Calculated properties

In3GaSe4 [#156], biaxially strained by -2% in the (0001) plane
functional: PBE+D3(BJ)
CBM effective mass: 0.10 m_0

HfZr3O8 [#115], biaxially strained by +1.6% in the (001) plane
functional: PW91
CBM effective mass: 0.84 m_0